Calculated properties

formula & symmetry & system & functional & remark & result \\
\hline
CsK2Bi & Fm-3m & - & SCAN & - & theoretical direct gap E$_g$,dir 0.822 eV \\
Ca$_2$NaOSb & P4/mmm & - & r2SCAN+D3(BJ) & - & enthalpy of formation -1.91 eV atom⁻¹ \\
BCaN$_3$Sr$_2$ & P4/mmm & - & r²SCAN & - & atomic volume 16.5 Å3/atom \\
ordered PbSe$_{0.8}$Te$_{0.2}$ & C2/m & - & HISS & doubtful & hole effective mass (harmonic mean over directions) 0.130 mₑ \\
CsLaSe$_2$ & P$\bar{3}$m1 & - & MS0 & - & hole effective mass (harmonic mean over directions) 0.744 mₑ \\
Al$_2$GaP$_3$ & P31m & - & PET-MAD-S 1.6 (machine-learned potential) & - & isotropic average of the lattice thermal conductivity tensor at 300 K 41.47 W/(m K); in-plane (⊥ c) lattice thermal conductivity at 300 K 43.56 W/(m K); c-axis component of the lattice thermal conductivity tensor at 300 K 37.30 W/(m K); mean phonon thermal conductivity κ$_{ph}$ at 300 K, excluding phonon-isotope scattering 42.43 W/(m K) \\
NbRu$_3$ & Pmm2 & fixed MoRu$_3$ cell & GGA-PBEsol & - & DOS within ~0.2 eV of E$_F$ 1.089 states/eV per atom; ⟨v$_F$⟩ 3.719 10⁵ m/s; direction-averaged Drude plasma frequency 6.432 eV; product of resistivity and electron mean free path, averaged over directions 5.745 10⁻¹⁶ Ω m² \\
Cu3O & P-31m & at 6 GPa & r²SCAN & - & wavenumber of the lowest-lying optical phonon at the Brillouin zone centre (negative if imaginary) 112.2 cm-1 \\
Ba$_2$MgO$_6$Se & Fm$\bar{3}$m & - & HSE & - & bulk modulus B$_0$ 129 GPa \\
H$_4$KPd$_2$Rb$_3$ & Amm2 & uniaxial strain ε = -2.4% along [010] & GGA-PBEsol & without LO-TO splitting & top zone-centre optical mode 1695 cm-1 \\
BaPbTe$_2$ & R$\bar{3}$m & - & GGA-PBEsol & - & ε$_s$ 26.0 \\
AuNi$_2$Si & I4/mcm & - & HSE & - & theoretical E$_{gap}$ 0.00 eV \\
nickel gallate & P$\bar{3}$m1 & - & rVV10 & - & bulk modulus B$_0$ 105 GPa \\
CaCu$_2$Ni & R3m & - & r²SCAN & without LO-TO splitting & top zone-centre optical mode 268 cm-1 \\
IrKS$_2$ & P$\bar{3}$m1 & - & GGA-PBEsol & - & hole effective mass (harmonic mean over directions) 0.905 mₑ; VRH shear modulus G 41.54 GPa; Young's modulus (Voigt–Reuss–Hill average) 105.7 GPa; elastic stiffness c11 165.6 GPa; elastic stiffness c12 58.88 GPa \\
MgCdSTe & Pmm2 & -4.5% biaxial strain in the (001) plane & revPBE0 & - & theoretical direct gap E$_g$,dir 2.519 eV \\
KNb$_2$O$_6$Sr & P4/mmm & - & SevenNet-0 (machine-learned potential) & - & wavenumber of the lowest-lying optical phonon at the Brillouin zone centre (negative if imaginary) 81.81 cm-1 \\
BaAgZn2Ga & Imm2 & - & GGA-PBEsol & without LO-TO splitting & top zone-centre optical mode 177 cm-1 \\
Cd$_2$S$_3$SeZn$_2$ & C2 & - & r²SCAN & - & ε$_s$ 9.3 \\
In$_3$PSb$_2$ & P3m1 & - & GGA-PBEsol & - & wavenumber of the lowest-lying optical phonon at the Brillouin zone centre (negative if imaginary) 29.66 cm-1 \\
Pb$_4$S$_3$Se$_3$Zn$_2$ & C2/m & fixed Pb$_4$Sn$_2$S$_3$Se$_3$ cell & HSE12s+SOC & - & theoretical E$_{gap}$ 0.80 eV \\
ordered Ga$_2$Te$_{1.5}$Se$_{1.5}$ & P1 & - & r²SCAN & doubtful & average electron effective mass 0.23 mₑ \\
Co$_2$FeMnNi$_6$ & Pm & - & r2SCAN+rVV10 & - & atomic volume 10.9 Å3/atom \\
RuTiV$_2$ & F$\bar{4}$3m & at 9 GPa & PET-MAD-S 1.6 (machine-learned potential) & - & atomic volume 13.3 Å3/atom \\
LaPdSi & P63/mmc & - & PET-MAD-S 1.6 (machine-learned potential) & - & enthalpy of formation -1.00 eV atom⁻¹ \\
O$_6$SiSnZn$_2$ & R3 & - & HSE & - & theoretical direct gap E$_g$,dir 4.450 eV \\
CuPtWZn & F$\bar{4}$3m & - & GGA-PBEsol & - & atomic volume 14.1 Å3/atom \\
AgCuV3 & Cmcm & - & WC & - & DOS within ~0.4 eV of E$_F$ 0.838 states/eV per atom \\
Ag$_2$Rb$_2$S$_4$Th & C2/m & - & r²SCAN & - & ε$_s$ 11.1 \\
Br$_4$ClISc$_2$ & Cm & - & rVV10 & - & theoretical E$_{gap}$ 2.29 eV \\
nickel diphosphide & Pnnm & - & GGA-PBEsol & - & DOS within ~0.2 eV of E$_F$ 0.248 states/eV per atom \\
RuPtGaAl & F-43m & - & GGA-PBEsol & - & atomic volume 13.7 Å3/atom \\